{"formula": "ZrNiSi₂", "sg": "Cmcm", "case": "(001) face, 3.8 Å thick film", "xc": "GGA-PBEsol", "electron work function [eV]": 4.6}
{"formula": "Ir₃Zn", "sg": "P6̄m2", "case": "(112̄0) face, 5.4 Å thick film", "xc": "MVS", "electron work function [eV]": 4.5}
{"formula": "ScAuZnAl", "case": "(110) surface slab, ~9 Å thick, outermost Zn replaced by Li", "xc": "GGA-PBEsol", "electron work function [eV]": 3.3}
{"formula": "Pt3CuAl2", "sg": "P4/mmm", "case": "(110) surface, 4.0 Å film", "xc": "HSE", "remark": "doubtful", "electron work function [eV]": 4.7}